Calculated properties

AuCu3-type YIn3 (space group Pm-3m), r2SCAN structure
functional: r2SCAN
⟨v_F⟩: 9.68 ×10⁵ m/s

In9 Pt13 (space group C2/m), r2SCAN structure, axes b < c < a
functional: PBEsol
⟨v_F⟩: 4.97 ×10⁵ m/s

ScNi2In (space group Fm-3m), r2SCAN structure
functional: LAK
⟨v_F⟩: 5.23 ×10⁵ m/s

Ca1 Cd1 Sn1 (space group P-62m), r2SCAN structure
functional: PBEsol
⟨v_F⟩: 4.69 ×10⁵ m/s

RuAl6 (space group Cmcm), r2SCAN structure, axes b < a < c
functional: HSE06
⟨v_F⟩: 6.49 ×10⁵ m/s

Ba1 Ir1 P1 (space group P213), r2SCAN structure
functional: r2SCAN
⟨v_F⟩: 4.38 ×10⁵ m/s

Ge2 Pb1 Sr2 (space group Cmmm), r2SCAN structure, axes a < c < b
functional: PBEsol
⟨v_F⟩: 7.42 ×10⁵ m/s

Cu1 Hf5 Pb3 (space group P63/mcm), r2SCAN structure
functional: PBEsol
⟨v_F⟩: 3.16 ×10⁵ m/s

Ge2 Ni3 Sr1 (space group P63/mmc), r2SCAN structure
functional: PBEsol
⟨v_F⟩: 5.96 ×10⁵ m/s

B3 C2 Nb4 (space group Cmcm), r2SCAN structure, axes c < a < b
functional: r2SCAN
⟨v_F⟩: 5.81 ×10⁵ m/s

Ba1 Ge1 Zn1 (space group P63/mmc), r2SCAN structure
functional: r2SCAN + spin-orbit coupling
⟨v_F⟩: 4.90 ×10⁵ m/s

Ag16 Ca6 N1 (space group Im-3m), r2SCAN structure
functional: LAK
⟨v_F⟩: 5.89 ×10⁵ m/s

Y5Ge3 (space group P63/mcm), r2SCAN structure
functional: r2SCAN + spin-orbit coupling
⟨v_F⟩: 2.41 ×10⁵ m/s

YNi2B2 (space group C2/c), r2SCAN structure, axes b < c < a
functional: HSE06
⟨v_F⟩: 4.75 ×10⁵ m/s

As1 Cd1 Pd5 (space group P4/mmm), r2SCAN structure
functional: r2SCAN
⟨v_F⟩: 7.25 ×10⁵ m/s

B2 RuGa, r2SCAN structure
functional: PBEsol
⟨v_F⟩: 6.57 ×10⁵ m/s

Al2 C1 Nb3 (space group P4132), r2SCAN structure
functional: PBEsol
⟨v_F⟩: 2.87 ×10⁵ m/s

Al2 Li1 Pd1 (space group Fm-3m), r2SCAN structure
functional: PBEsol
⟨v_F⟩: 11.1 ×10⁵ m/s

Sc2Pt (space group Pnma), r2SCAN structure, axes b < a < c
functional: r2SCAN + spin-orbit coupling
⟨v_F⟩: 1.53 ×10⁵ m/s

La5B2N6 (space group C2/m), r2SCAN structure, axes b < c < a
functional: LAK
⟨v_F⟩: 4.99 ×10⁵ m/s

B2 C2 Y1 (space group P4/mbm), r2SCAN structure
functional: PBEsol
⟨v_F⟩: 7.99 ×10⁵ m/s

Nb5 Se4 (space group I4/m), r2SCAN structure
functional: r2SCAN
⟨v_F⟩: 4.11 ×10⁵ m/s

Ti3Rh5 (space group Pbam), r2SCAN structure, axes c < a < b
functional: HSE06
⟨v_F⟩: 4.50 ×10⁵ m/s

Ir1 Nb1 (space group Pmma), r2SCAN structure, axes b < c < a
functional: LAK
⟨v_F⟩: 5.34 ×10⁵ m/s

In7 K2 Sr1 (space group Cmcm), r2SCAN structure, axes a < b < c
functional: r2SCAN
⟨v_F⟩: 5.77 ×10⁵ m/s

tungsten telluride (WTe2) (space group Pmn21), r2SCAN structure, axes a < b < c
functional: LAK
remark: without dispersion, so weakly bound layers or chains may lie too far apart; its Fermi surface is small, so slight doping could change this greatly
⟨v_F⟩: 3.31 ×10⁵ m/s

S1 Ta6 (space group P-1), r2SCAN structure, axes a < c < b
functional: LAK
⟨v_F⟩: 2.65 ×10⁵ m/s

Nb3 Se4 (space group P63/m), r2SCAN structure
functional: r2SCAN
⟨v_F⟩: 2.70 ×10⁵ m/s

Ba7Al4Ge9 (space group Fmm2), r2SCAN structure, axes c < a < b
functional: HSE06
⟨v_F⟩: 3.33 ×10⁵ m/s

LaMgAg (space group P-62m), r2SCAN structure
functional: LAK
⟨v_F⟩: 3.37 ×10⁵ m/s

Heusler LuPd2In, r2SCAN structure
functional: HSE06
⟨v_F⟩: 9.36 ×10⁵ m/s

CuAl2-type dimolybdenum boride, r2SCAN structure
functional: r2SCAN + spin-orbit coupling
remark: the lattice has imaginary phonons at 295 K in one or more functionals
⟨v_F⟩: 5.18 ×10⁵ m/s